Within B1WC, Y3Ag3ZrTe8 (space group R-3m, rhombohedral) (on the lattice of Y3In3ZrTe8) is found to have a calculated smallest direct gap of 1.206 eV.

KNaPb2Br6 (space group R3, rhombohedral) was studied in HSE06, where its calculated smallest direct gap equals 3.528 eV.

OsSi4Sb4 (space group P1, triclinic) was studied in HSE06, where its calculated smallest direct gap equals 1.632 eV.

Within HSE06, Ca2HfSnO6 (space group C2/m) (on the lattice of Sr2HfSnO6) is found to have a calculated smallest direct gap of 5.419 eV.

CdHfN2 (space group R-3m, rhombohedral) was studied in HSE12, where its calculated smallest direct gap equals 3.753 eV.

Within LDA, ScIn2AlN4 (space group R-3m) (+1.2% biaxial strain in the (0001) plane) is found to have a calculated smallest direct gap of 1.927 eV.

GaAlAsSb (space group Pmc21, orthorhombic) (+1% biaxial strain in the (100) plane) was studied in HSE06, where its calculated smallest direct gap equals 0.798 eV, its energy relative to the unstrained cell equals 2.219 meV/atom and its mean in-plane stress, positive in tension equals 1.357 GPa.

Within HSE06, Li2GaBO4 (space group I-4) is found to have a calculated smallest direct gap of 6.770 eV.

Pb2AlNbO6 (space group P4/mmm) was studied in PBEsol, where its calculated smallest direct gap equals 0.829 eV.

Within HSE06, Al4PAs2Sb (space group R3m, rhombohedral) is found to have a calculated smallest direct gap of 1.379 eV.

HfTi2GeO8 (space group Cmmm, orthorhombic) was studied in PBEsol, where its calculated smallest direct gap equals 1.844 eV.

BeCu2GeS4 (space group I-42m) (on the lattice of BeCu2SiS4) was studied in HSE12, where its calculated smallest direct gap equals 2.325 eV.

Ca2AuN (space group R-3m) was studied in HSE06, where its calculated smallest direct gap equals 1.340 eV.

Within vdW-DF3-opt2, KNaCu2Br4 (space group I222) is found to have a calculated smallest direct gap of 2.519 eV.

Li2HgBr4 (space group I-42m, tetragonal) (at 1 GPa) was studied in HSE06, where its calculated smallest direct gap equals 3.361 eV.

Zn4SSe2Te (space group Pmm2, orthorhombic) was studied in MS0, where its calculated smallest direct gap equals 1.505 eV.

Ba2Cu3AgO4 (space group C2/m) (at 3 GPa) was studied in HSE06, where its calculated smallest direct gap equals 2.916 eV.

scheelite-type hafnium germanate (-1.2% biaxial strain in the (001) plane) was studied in AM05, where its calculated smallest direct gap equals 4.206 eV.

Within HSE06, Rb2SICl3Br2 (space group Fmm2, orthorhombic) is found to have a calculated smallest direct gap of 2.434 eV.

Within HSE06, SrBi2O6 (space group P-31m, trigonal) (+1.5% biaxial strain in the (10-10) plane) is found to have a calculated smallest direct gap of 3.006 eV, an energy relative to the unstrained cell of 2.794 meV/atom and a mean in-plane stress, positive in tension of 1.849 GPa.

ScInSe2 (space group P63/mmc, hexagonal) (-2% biaxial strain in the (0001) plane) was studied in GW (G₀W₀@HSE06), where its calculated smallest direct gap equals 2.404 eV.

Mg2CdHgTe4 (space group P3m1, trigonal) (-2% biaxial strain in the (0001) plane) was studied in HSE06, where its calculated smallest direct gap equals 1.387 eV, its energy relative to the unstrained cell equals 6.266 meV/atom and its mean in-plane stress, positive in tension equals -1.474 GPa.

ScCdInO4 (space group R3m) was studied in r2SCAN, where its calculated smallest direct gap equals 1.714 eV.

Within HSE06, MgHgZn2Te4 (space group P-4m2) (on the lattice of CdHgZn2Te4) is found to have a calculated smallest direct gap of 1.547 eV.

ZrGeO4 (space group I41/a) was studied in LDA, where its calculated smallest direct gap equals 3.918 eV.

Within LDA, CsMgAgS2 (space group Cmme, orthorhombic) is found to have a calculated smallest direct gap of 2.221 eV.

Within evGW@r2SCAN, GaAlB2N4 (space group Pm) is found to have a calculated smallest direct gap of 6.220 eV.

Within HSE12, Al3P2As (space group P-4m2) is found to have a calculated smallest direct gap of 2.414 eV.

CdHg3Se2Te2 (space group Cmm2, orthorhombic) (on the lattice of MgHg3Se2Te2) was studied in revPBE0 (remark: doubtful: the run may have ended in a false, metastable or unconverged electronic or spin state), where its calculated smallest direct gap equals 0.431 eV.

Ga7As2Sb5 (space group R3m) was studied in Hartree-Fock, where its calculated smallest direct gap equals 5.277 eV.

TiSiC2 (space group P63mc) was studied in LDA, where its calculated smallest direct gap equals 0.971 eV.

Within HLE16, Ra2SrHf2O7 (space group I4/mmm) is found to have a calculated smallest direct gap of 4.138 eV.